Calculated properties

Ru(Me-amd)2(CO)2 adsorbed on Ru(10-11), Me-amd: N,N'-dimethylacetamidinate by detailed balance with unit sticking on rev-vdW-DF2 (remark: this method missed its lab check on binding energies; some starts fell apart, so it may be short-lived) => log10(k_des/s⁻¹) at 200 °C -32.4, log10(k_des/s⁻¹) at 300 °C -22.3, log10(k_des/s⁻¹) at 400 °C -15.3
4H-SiC(0001), with one H on each top Si atom, after adsorbing 1.0 HCl per nm², reaction HCl(g) → HCl(surface, split or whole), surface unit cell of 0.98 nm² by HSE06//r2SCAN+rVV10 (remark: r2SCAN+rVV10 missed its lab check on metals; a rebuilt layer, which a real surface needn't reach; on the hexagonally stacked one of this polytype's two terraces) => cumulative average reaction energy up to this coverage, starting from zero 0.65 eV
gaseous BHI2, name: diiodoborane by ωB97M-V//ωB97X-D3(BJ) => contribution of boron 2p atomic orbitals to the molecular orbital holding the excess electron in the relaxed anion 54 %, contribution of iodine 5p atomic orbitals to the molecular orbital holding the excess electron in the relaxed anion 24 %, contribution of boron 2s atomic orbitals to the molecular orbital holding the excess electron in the relaxed anion 11 %, added-electron orbital character not attributable to occupied free-atom shells (geometry-optimized anion) 10 %, r.m.s. radius of the attached electron's orbital in the geometry-optimised anion 2.0 Å
an isolated pair of neutral Na and In atoms, lowest electronic state found, spin-unrestricted by scalar-relativistic r2SCAN => expectation value of the S² operator with the atoms 1.8 Å apart 2.01, expectation value of the S² operator with the atoms 2 Å apart 2.01, expectation value of the S² operator with the atoms 2.2 Å apart 2.01, expectation value of the S² operator with the atoms 2.4 Å apart 2.01, expectation value of the S² operator with the atoms 2.6 Å apart 2.01
amorphous InGaZnO4 with a low mass density of 4.75 g cm⁻³, O atom (bonded to 1 Ga and 2 Zn at 1.83 to 1.93 Å), melt-quench model no. 5, without defects by HSE06 on r2SCAN geometries (remark: such values missed their lab check; a learned potential made the glass) => C_Q (e²qQ/h) of ¹⁷O 4.75 MHz
gas-phase dissociative electron attachment e⁻ + AlBr3(py) → AlBr2(py)⁻ (as loosely held pieces) + Br, py: pyridine by B2GP-PLYP-D3(BJ)//ωB97X-D3(BJ) (remark: not checked against measurements; a ground state's spin is unsure) => thermodynamic threshold (T = 0 K) 3.12 eV
hydroxylated (-111) face of monoclinic-phase HfO2 bearing 2.3 terminal and 2.3 bridging OH groups per square nanometer, surface Hf atom (bonded to 7 O; 1.8 Å below the adsorbate-free surface's top heavy atom) beside reacted SiMe3(OMe) (split into C3H9Si (on O) and CH3O (on Hf)), coverage 0.76 × 10¹⁴ cm⁻² by HSE06 ΔSCF on r2SCAN+rVV10 geometries (remark: its lab check passed, but had no case like this; other products may be lower; less sure for a transition metal in a compound) => ΔBE(Hf 4f7/2) vs. the substrate peak 0.18 eV
TiO2/HfO2 superlattice (rutile phase, (101) stacking), 1 and 1 cation planes in turn, stress-free, space group Pc, the ideal rutile cell's axes, single domain at 0 K and fixed strain by DFT-LDA (remark: the same calculation in r2SCAN+rVV10 missed its lab check; the cell is polar, so this may be a frozen ferroelectric's response; undoped rutile TiO2 comes out much too soft) => minimum eigenvalue of the total (electronic + ionic) dielectric tensor 45.8, middle principal value of the diagonalised static permittivity tensor 52.3, largest eigenvalue of the static dielectric tensor 56.6
Si dangling bond back-bonded to three Si atoms near the Si2N2O/Si(001) interface, 1.0 Å into the Si from interface 2, total charge 0, reaction: Si• + HF → Si-F + H by r2SCAN+rVV10 (remark: one path at one site in one model; a route with other bond changes is lower; the released atom ends up bonded, not free; not checked against measurements) => transition-state energy relative to the isolated neutral dangling bond and gas-phase HF 1.19 eV
wurtzite ZnO with Sr on 25% of the cation sites, stress-free, one quasi-random Zn36Sr12O48 cell, single domain by r2SCAN meta-GGA (remark: the same calculation in r2SCAN+rVV10 missed its lab check) => d33,f piezo coefficient of a clamped thin film (c-axis direction) 9.45 pm/V
amorphous phase of In-Ga-Zn-O with 4:1:1 cation stoichiometry, O atom (neighbours Zn at 1.96 Å (which has 4 O), Zn at 2.10 Å (5 O), In at 2.12 Å (4 O), In at 2.22 Å (6 O); 3.19 Å from the defect) at an O vacancy (charge +1; the missing O was bonded to 3 In and 1 Zn; nearest metals In at 2.0 Å, In at 2.3 Å, Zn at 2.4 Å, In at 2.4 Å and Zn at 3.2 Å) by LAK on r2SCAN geometries (remark: not checked against measurements; a learned potential made the glass; it may ionize in a larger cell; this form is never the stable one in HSE06) => contact hyperfine parameter for O-17 -41.4 MHz, principal ¹⁷O HFCC (smallest in magnitude) -33.4 MHz, ¹⁷O hyperfine principal value (intermediate in magnitude) -33.7 MHz, principal ¹⁷O HFCC (largest in magnitude) -57.0 MHz
gas-phase dissociative electron attachment e⁻ + ZnMeF → ZnMe⁻ + F by CCSD(T)//ωB97X-D3(BJ) (remark: not checked against measurements) => thermodynamic threshold (T = 0 K) 4.77 eV